Computed values

r2SCAN+U run on NaPb2Mg2V3O12 (I41/acd, tetragonal) finished: crystallographic density Dx = 5.35 g cm⁻³, energy relative to competing phases = -10 meV per atom
r2SCAN+rVV10 run on Li3Zr2TiRh3Sn2Ge (P4/nmm, tetragonal) finished: ΔHf = -0.5 eV atom⁻¹